First-principles data

Calculations on HgO (space group P3221) (uniaxially strained by -0.75% along [1-100]) with PBE+D3(BJ) (remark: doubtful) yield a mean distance to the nearest neighbour of 2.072 Å, a shortest distance from O to its first shell of neighbours of 2.072 Å and a longest distance from O to its first shell of neighbours of 2.072 Å.

Calculations on NaCs3H4 (space group Pmmm) with PET-OMat-S (machine-learned potential) yield a volume of 28.7 Å³/atom.